crystal	space group	system	method	remark	result
rhombohedral YRhAl4Ge2(11-20) surface	No. 166	10.2 Å film	optB88-vdW	doubtful	average DOS within approximately ±0.2 eV of the Fermi level 0.335 states/eV per atom
rhombohedral Hf2VS6	No. 148	-	PBEsol+DMFT	-	largest persistent d-electron local moment in the paramagnet 1.061 μ_B; instantaneous d-shell moment (maximum over sites) 1.905 μ_B; quasiparticle mass enhancement factor m*/mb 1.961
tetragonal NbFePd14	No. 123	-	BEEF-vdW	-	average DOS within approximately ±0.4 eV of the Fermi level 1.018 states/eV per atom; spin polarisation near the Fermi level -12.58 %; largest local magnetic moment (spin contribution) 3.239 μ_B
rhombohedral Zr2VCo3	No. 166	-	PET-OMat-S (machine-learned potential)	-	enthalpy of formation -0.33 eV atom⁻¹
orthorhombic CdHg4SeTe4(010) surface	No. 44	9.1 Å film	DFT (r2SCAN)	-	VBM depth below vacuum 5.25 eV
trigonal HgZn2Se2Te	No. 156	neutral Te vacancy (V_Te), 24-atom cell, from the pure elements	DFT (r2SCAN)	-	defect formation energy 1.67 eV
cubic Mn2CoGa	No. 216	-	PBEsol+DMFT	-	largest persistent d-electron local moment in the paramagnet 3.244 μ_B; instantaneous d-shell moment (maximum over sites) 3.477 μ_B
tetragonal MgLaIrSi2	No. 119	-	hybrid DFT (HSE06)	-	average DOS within approximately ±0.2 eV of the Fermi level 0.291 states/eV per atom
chalcopyrite cadmium tin arsenide	No. 122	Ni dopant on a Sn site (Ni_Sn), 1 in 8	DFT (r2SCAN)	-	a-axis length 6.115 angstrom; c 11.77 angstrom; average distance from the dopant site to its 4 nearest neighbors 2.290 angstrom; relative change in mean atomic volume -3.107 %
beta-UNiO4	-	neutral Ni vacancy (V_Ni), 24-atom cell, from the pure elements	DFT-PBEsol	-	defect formation energy 2.03 eV
rhombohedral HfNi4Al3	No. 166	-	vdW-DF3-opt1	-	average DOS within approximately ±0.4 eV of the Fermi level 0.522 states/eV per atom
Pd3Au13	Amm2	neutral Au vacancy (site 3 of 7), 32-atom cell, Pd-rich	hybrid DFT (HSE06)	doubtful: it includes the strain energy of another functional's geometry	defect formation energy 0.81 eV
monoclinic Cd5HgS3Se3	No. 8	neutral interstitial S (S_i), 36-atom cell, from the pure elements	MACE-MPA-0+D3(BJ) (machine-learned potential)	-	defect formation energy 1.06 eV
cubic PdTl2F6	No. 225	Sn dopant on a Tl site (Sn_Tl), 1 in 8	DFT (LDA)	-	total magnetization of the cell 1 μ_B; largest local magnetic moment (spin contribution) 0.568 μ_B
cubic Mn3Co8Si5	No. 221	Re dopant on a Mn site (Re_Mn), 1 in 6	SevenNet-l3i5 (machine-learned potential)	-	substitution energy 1.79 eV
hexagonal MgAg6Bi	No. 187	neutral Bi on the Ag site (Bi_Ag) (site 2 of 2), 24-atom cell	TM	-	average DOS within approximately ±0.4 eV of the Fermi level 0.312 states/eV per atom